DFT results

Q: What does r²SCAN give for edgarbaileyite (Hg6Si2O7)?
A: The strongest infrared line is 869 cm-1, the strongest infrared line's intensity is 1988 km/mol, the total infrared intensity is 11177 km/mol and the highest polar longitudinal frequency is 1142 cm-1.